First-principles data

cubic antiperovskite Ca₃NP / SevenNet-0 (machine-learned potential) (remark: without LO-TO splitting) / maximum zone-center phonon frequency (no LO-TO splitting): 364 cm-1